DFT results

gaseous SnMe2F, name: fluorodimethyltin | binary-encounter-Bethe (BEB) theory on Hartree-Fock orbitals with an ωB97M-V threshold (remark: not checked against measurements) | peak total electron-impact ionization cross section 10.2 Å² | electron energy at the peak of the ionization cross section 76 eV
gaseous CH2(SiCl3)2, name: bis(trichlorosilyl)methane | binary-encounter-Bethe (BEB) theory on Hartree-Fock orbitals with an ωB97M-V threshold | peak total electron-impact ionization cross section 24.4 Å²
gaseous Pt(MeCp)Me, name: methyl(methylcyclopentadienyl)platinum | binary-encounter-Bethe (BEB) theory on Hartree-Fock orbitals with an ωB97M-V threshold (remark: not checked against measurements; Hartree-Fock's electronic state may differ from DFT's; a ground state's spin is unsure) | peak total electron-impact ionization cross section 22.9 Å² | electron energy at the peak of the ionization cross section 74 eV
gaseous SiI3, name: triiodosilyl radical | binary-encounter-Bethe (BEB) theory on Hartree-Fock orbitals with an ωB97M-V threshold (remark: not checked against measurements) | peak total electron-impact ionization cross section 18.5 Å² | electron energy at the peak of the ionization cross section 54 eV
gaseous FCN, name: cyanogen fluoride | binary-encounter-Bethe (BEB) theory on Hartree-Fock orbitals with an ωB97M-V threshold | peak total electron-impact ionization cross section 3.87 Å²
gaseous SiF3, name: silicon trifluoride | binary-encounter-Bethe (BEB) theory on Hartree-Fock orbitals with an ωB97M-V threshold (remark: may be wrong, to judge by measurements) | peak total electron-impact ionization cross section 5.03 Å²
gaseous GeCl2, name: germanium dichloride | binary-encounter-Bethe (BEB) theory on Hartree-Fock orbitals with an ωB97M-V threshold | peak total electron-impact ionization cross section 9.59 Å²
gaseous FeCp2, name: bis(cyclopentadienyl)iron | binary-encounter-Bethe (BEB) theory on Hartree-Fock orbitals with an ωB97M-V threshold (remark: not checked against measurements; its ionization threshold is unsure; Hartree-Fock's electronic state may differ from DFT's; may be too high, from the shift of the highest orbital) | peak total electron-impact ionization cross section 29.2 Å² | electron energy at the peak of the ionization cross section 68 eV
gaseous NiCl2(NHMe2), name: dichloro(dimethylamine)nickel | binary-encounter-Bethe (BEB) theory on Hartree-Fock orbitals with an ωB97M-V threshold (remark: not checked against measurements; its ionization threshold is unsure; Hartree-Fock's electronic state may differ from DFT's) | peak total electron-impact ionization cross section 16.3 Å² | electron energy at the peak of the ionization cross section 78 eV
gaseous SiCl2(NMe3), name: dichloro(trimethylamine)silicon | binary-encounter-Bethe (BEB) theory on Hartree-Fock orbitals with an ωB97M-V threshold (remark: not checked against measurements) | peak total electron-impact ionization cross section 19.6 Å² | electron energy at the peak of the ionization cross section 70 eV
gaseous TaO2Br, name: bromodioxotantalum | binary-encounter-Bethe (BEB) theory on Hartree-Fock orbitals with an ωB97M-V threshold (remark: not checked against measurements; Hartree-Fock's electronic state may differ from DFT's) | peak total electron-impact ionization cross section 10.3 Å² | electron energy at the peak of the ionization cross section 80 eV
gaseous SiMe(SiH3), name: methyl(silyl)silicon | binary-encounter-Bethe (BEB) theory on Hartree-Fock orbitals with an ωB97M-V threshold (remark: not checked against measurements) | peak total electron-impact ionization cross section 11.5 Å² | electron energy at the peak of the ionization cross section 58 eV
gaseous Ir(MeCp)(C2H4)2, name: bis(ethylene)(methylcyclopentadienyl)iridium | binary-encounter-Bethe (BEB) theory on Hartree-Fock orbitals with an ωB97M-V threshold (remark: not checked against measurements; Hartree-Fock's electronic state may differ from DFT's) | peak total electron-impact ionization cross section 30.0 Å² | electron energy at the peak of the ionization cross section 74 eV
gaseous Al(OEt)2, name: diethoxoaluminium | binary-encounter-Bethe (BEB) theory on Hartree-Fock orbitals with an ωB97M-V threshold (remark: not checked against measurements) | peak total electron-impact ionization cross section 16.3 Å² | electron energy at the peak of the ionization cross section 78 eV
gaseous InBr3(thf), name: tribromo(tetrahydrofuran)indium | binary-encounter-Bethe (BEB) theory on Hartree-Fock orbitals with an ωB97M-V threshold (remark: not checked against measurements) | peak total electron-impact ionization cross section 26.0 Å² | electron energy at the peak of the ionization cross section 71 eV
gaseous WCl5(NCO), name: pentachloro(isocyanato)tungsten | binary-encounter-Bethe (BEB) theory on Hartree-Fock orbitals with an ωB97M-V threshold (remark: not checked against measurements; Hartree-Fock's electronic state may differ from DFT's) | peak total electron-impact ionization cross section 22.3 Å² | electron energy at the peak of the ionization cross section 78 eV
gaseous Ru(allyl)I(CO)3, name: (allyl)tricarbonyliodoruthenium | binary-encounter-Bethe (BEB) theory on Hartree-Fock orbitals with an ωB97M-V threshold (remark: not checked against measurements; Hartree-Fock's electronic state may differ from DFT's) | peak total electron-impact ionization cross section 24.5 Å² | electron energy at the peak of the ionization cross section 76 eV
gaseous GeFCl2, name: dichlorofluorogermyl radical | binary-encounter-Bethe (BEB) theory on Hartree-Fock orbitals with an ωB97M-V threshold | peak total electron-impact ionization cross section 9.41 Å²
gaseous Zn(NHtBu), name: (tert-butylamido)zinc | binary-encounter-Bethe (BEB) theory on Hartree-Fock orbitals with an ωB97M-V threshold (remark: not checked against measurements) | peak total electron-impact ionization cross section 16.0 Å² | electron energy at the peak of the ionization cross section 76 eV
gaseous GaBr2, name: gallium dibromide | binary-encounter-Bethe (BEB) theory on Hartree-Fock orbitals with an ωB97M-V threshold (remark: not checked against measurements) | peak total electron-impact ionization cross section 10.8 Å² | electron energy at the peak of the ionization cross section 62 eV
gaseous IrCp(C4H6), name: (butadiene)(cyclopentadienyl)iridium | binary-encounter-Bethe (BEB) theory on Hartree-Fock orbitals with an ωB97M-V threshold (remark: not checked against measurements; Hartree-Fock's electronic state may differ from DFT's) | peak total electron-impact ionization cross section 26.5 Å² | electron energy at the peak of the ionization cross section 74 eV
gaseous Mo(PH3), name: (phosphine)molybdenum | binary-encounter-Bethe (BEB) theory on Hartree-Fock orbitals with an ωB97M-V threshold (remark: not checked against measurements; Hartree-Fock's electronic state may differ from DFT's; a species has a lower, rearranged form) | peak total electron-impact ionization cross section 11.6 Å² | electron energy at the peak of the ionization cross section 56 eV
gaseous NbBr4, name: niobium tetrabromide | binary-encounter-Bethe (BEB) theory on Hartree-Fock orbitals with an ωB97M-V threshold (remark: not checked against measurements; its ionization threshold is unsure; Hartree-Fock's electronic state may differ from DFT's) | peak total electron-impact ionization cross section 18.9 Å² | electron energy at the peak of the ionization cross section 65 eV
gaseous B(tBu)Cl2, name: (tert-butyl)dichloroborane | binary-encounter-Bethe (BEB) theory on Hartree-Fock orbitals with an ωB97M-V threshold (remark: not checked against measurements) | peak total electron-impact ionization cross section 18.0 Å² | electron energy at the peak of the ionization cross section 74 eV